| crystal | system | theory | remark | segregation energy from the film's middle (negative if favorable) [eV per Sr] |
|---|---|---|---|---|
| a free-standing (-111) film of 6 cation layers cut from monoclinic (P21/c) ZrO2 | with 2 H2O taken up on each face, doped with 1 Sr for Zr and 1 O vacancy per 44 Å² cell, dopants in the outermost cation layer | PBEsol on r²SCAN+rVV10 geometries | the same calculation in r2SCAN+rVV10 missed its lab check; includes a lasting rearrangement of the host | -1.902 |